MoS₂ doped to 10^17.85 cm⁻³ with phosphorus and grown at 635 °C with the anion chemical potential a fraction 0.65 of the way from the anion-poor to the anion-rich limit
functional: VASP (PBEsol with hybrid band edges)
remark: an upper limit
log10 of the number of compensating elementary charges per cm³: 12

GaSb doped to 10^18.83 cm⁻³ with zinc, grown at 400 °C in 10^−1 bar of hydrogen with the anion chemical potential a fraction 0.6 of the way from the anion-poor to the anion-rich limit, and subsequently annealed at 400 °C
functional: VASP (PBEsol)
remark: an upper limit
log10 of the number of compensating elementary charges per cm³: 12

4H-SiC, doped with 10^17.2 cm⁻³ Al, grown at 1400 °C with anion share 1 and 10^−1 bar of hydrogen, annealed at 1200 °C
functional: VASP (PBEsol with hybrid band edges)
remark: hydrogen from H2 or its compound with the anion, whichever gives it the lower chemical potential; an upper limit
log10 of the number of compensating elementary charges per cm³: 12

GaSb–GaAs mixed crystal with 10% GaAs and Be impurities at a density of 10^19.3 cm⁻³ (growth conditions: 480 °C, anion share 0.7)
functional: our DFT code (r²SCAN)
remark: an upper limit
log10 of the number of compensating elementary charges per cm³: 12

SiC (polytype 4H, dopant Ga, dopant concentration 10^17/cm³, growth temp. 1425 °C, anion share 0.8)
functional: our DFT code (r²SCAN)
remark: an upper limit
log10 of the number of compensating elementary charges per cm³: 12

Cu₂O doped to 10^15 cm⁻³ with nitrogen and grown at 670 °C with the anion chemical potential a fraction 0.4 of the way from the anion-poor to the anion-rich limit
functional: HSE06 defect energies with PBEsol corrections
remark: an upper limit
log10 of the number of compensating elementary charges per cm³: 12

aluminum-doped 4H-SiC with a doping concentration of 10^17 cm⁻³, annealed at 1200 °C after growth at 1400 °C, an anion share of 1 and a hydrogen pressure of 10^−1 bar
functional: VASP (PBEsol)
remark: hydrogen from H2 or its compound with the anion, whichever gives it the lower chemical potential; an upper limit
log10 of the number of compensating elementary charges per cm³: 12

Ga-doped Ge (10^19.25 cm⁻³) grown at 900 °C
functional: VASP (PBEsol)
remark: an upper limit
log10 of the number of compensating elementary charges per cm³: 12